Sr-Pd-Ni-Ga compound SrPdNiGa5 (Imm2), (010) face, d_slab = 14.2 Å | DFT-r2SCAN | surface energy γ: 1.11 J/m^2
Sc2In3N5 (scandium indium nitride) (R3m), (11-20) face, d_slab = 5.2 Å | HISS (remark: doubtful: it includes the strain energy of another functional's geometry) | surface energy γ: 1.72 J/m^2
BaH2TeO2F4(100) surface (Pmn2_1), d_slab = 4.1 Å | DFT-PBEsol | surface energy γ: 0.23 J/m^2
LaPt2Ge (Cmcm), (001) surface, 12.5 Å film | DFT-HSE06 (remark: doubtful: it includes the strain energy of another functional's geometry) | surface energy γ: 1.02 J/m^2
Ca-Ag-Bi compound CaAgBi (P6_3mc), (10-10) face, d_slab = 8.3 Å | BEEF-vdW (remark: doubtful: it includes the strain energy of another functional's geometry) | surface energy γ: 0.67 J/m^2
RbC (rubidium carbide) (Pnma), (010) face, d_slab = 9.4 Å | DFT-r2SCAN (remark: doubtful: it includes the strain energy of another functional's geometry) | surface energy γ: 0.28 J/m^2
Cs2HgF6 (cesium mercury fluoride) (Fm-3m), (110) face, d_slab = 6.4 Å | DFT-r2SCAN | surface energy γ: 0.14 J/m^2
TiNi2Si6 (titanium nickel silicide) (P-3m1), (10-10) face, d_slab = 12.8 Å | DFT-r2SCAN | surface energy γ: 1.50 J/m^2